DFT results

Task: estimate the PBEsol result for Hf on Si's site in 3C-SiC (space group F-43m) (neutral) (remark: from a small supercell, whose images affect the defect strongly).
Answer: isotropic on-site force constant of Hf 27.7 eV/Å²

Q: What does PBEsol give for Hf replacing Al in zinc-blende aluminum arsenide (space group No. 216) (charge state +1)?
A: The isotropic on-site force constant of Hf is 13.6 eV/Å².